Simulation summary

| Formula | Space group | Theory | Volume [Å³/atom] |
|---|---|---|---|
| Sc4Bi3Se | R-3m | r2SCAN | 25.3 |
| ordered Mg₀.₅Cd₀.₅SiAs₂ | I-4 | r2SCAN | 23.6 |